Computed values

According to DFT-r2SCAN, In on Ga's site next to Sc on Ga's site in wurtzite GaN (space group P63mc) (charge 0) has a Bader charge of one N atom 1.3 Å from the defect center of -1.64 e, a Bader charge of one N atom 2.2 Å from the defect center of -1.68 e, an average net Bader charge of 2 nitrogen atoms at a distance of 2.7 Å from the defect centre of -1.60 e, an average net Bader charge of 2 nitrogen atoms at a distance of 3.2 Å from the defect centre of -1.67 e, a Bader charge of one N atom 3.6 Å from the defect center of -1.60 e and a Bader charge of one Ga atom 4.0 Å from the defect center of 1.60 e.